Calculated properties

Cl at the (11-23)[1-100] symmetric tilt grain boundary in hcp Ru, most stable interstitial site, one solute atom per 0.83 nm²; r2SCAN meta-GGA (remark: this method missed its lab check); segregation energy from a substitutional site in bulk Ru (negative if bound): -1.14 eV